First-principles data

Task: estimate the HSE result for the (10-11) surface of LaLuO3 (R-3) (9.6 Å film).
Answer: mean distance to the nearest neighbour 2.172 Å, distance between the film's outermost nuclei 8.915 Å and shortest distance between two atoms 2.089 Å

Q: What does r²SCAN give for the (1 1 0) La5Ag3 surface (P4/mmm) (10.6 Å slab)?
A: The mean distance to the nearest neighbour is 3.172 Å, the distance between the film's outermost nuclei is 8.325 Å and the shortest distance between two atoms is 3.085 Å.

Task: estimate the r²SCAN result for the (1 1 0) ZrV4Ru5 surface (P4/mmm) (8.4 Å slab).
Answer: mean distance to the nearest neighbour 2.498 Å, distance between the film's outermost nuclei 6.763 Å and shortest distance between two atoms 2.384 Å

Task: estimate the GGA-PBEsol result for the (1 1 0) SrFe2ZrO6 surface (Pmn2_1) (8.8 Å slab) (remark: not the ground state).
Answer: mean distance to the nearest neighbour 1.935 Å, distance between the film's outermost nuclei 8.493 Å and shortest distance between two atoms 1.806 Å

Q: What does r²SCAN give for the (001) surface of Ti3MoIr (Cmcm) (8.8 Å film)?
A: The mean distance to the nearest neighbour is 2.582 Å, the distance between the film's outermost nuclei is 6.581 Å and the shortest distance between two atoms is 2.523 Å.

Q: What does HSE give for the (0 1 0) GaAl2As2Sb surface (Imm2) (18.5 Å slab)?
A: The mean distance to the nearest neighbour is 2.488 Å, the distance between the film's outermost nuclei is 17.00 Å and the shortest distance between two atoms is 2.445 Å.

Task: estimate the r²SCAN result for the (11-20) Mg4PtSi2 surface (R-3m) (8.8 Å slab).
Answer: mean distance to the nearest neighbour 2.540 Å, distance between the film's outermost nuclei 6.718 Å and shortest distance between two atoms 2.354 Å

Task: estimate the r²SCAN result for the (1 0 0) CoNbGe2 surface (P4/nmm) (12.9 Å slab).
Answer: mean distance to the nearest neighbour 2.472 Å, distance between the film's outermost nuclei 11.34 Å and shortest distance between two atoms 2.286 Å